Computed values

r²SCAN predicts that GdIr (Pm-3m) has a bulk modulus K of 130 GPa.